gamma-gallium selenide, +1% biaxial strain in the (0001) plane; PBE+D3(BJ); strain perpendicular to the (0001) plane: -0.671 %
trigonal Cd3 S1 Se1 Te1 (P3m1), +3% biaxial strain in the (0001) plane; r2SCAN meta-GGA; strain perpendicular to the (0001) plane: -2.476 %
Ti6AlSiC4 (P-6m2), +2% biaxial strain in the (0001) plane; r2SCAN meta-GGA; strain perpendicular to the (0001) plane: -0.983 %
BN (P-6m2), +2% biaxial strain in the (0001) plane; rev-vdW-DF2; strain perpendicular to the (0001) plane: -0.038 %
Ge7Sn (P3m1), -3% biaxial strain in the (0001) plane; DFT (PBE); strain perpendicular to the (0001) plane: 1.366 %
InAlO3 (P63/mmc), -1.5% biaxial strain in the (0001) plane; r2SCAN meta-GGA; strain perpendicular to the (0001) plane: 1.280 %
rhombohedral sodium indium sulfide NaInS2 (R-3m), -1.2% biaxial strain in the (0001) plane; DFT (PBE); strain perpendicular to the (0001) plane: 0.763 %
trigonal ordered MoS0.5SeTe0.5 (P3m1), +1% biaxial strain in the (0001) plane; PBE+D3(BJ); strain perpendicular to the (0001) plane: -0.357 %
TiS (P63/mmc), +2.25% biaxial strain in the (0001) plane; DFT-LDA; strain perpendicular to the (0001) plane: -1.597 %
rhombohedral scandium indium nitride Sc6InN7 (R-3m), +1% biaxial strain in the (0001) plane; DFT (PBEsol); strain perpendicular to the (0001) plane: -0.483 %
Hf2CN (R-3m), -0.5% biaxial strain in the (0001) plane; DFT (PBEsol); strain perpendicular to the (0001) plane: 0.308 %
trigonal magnesium orthogermanate (P-3m1), +0.5% biaxial strain in the (0001) plane; DFT (PBE); strain perpendicular to the (0001) plane: -0.177 %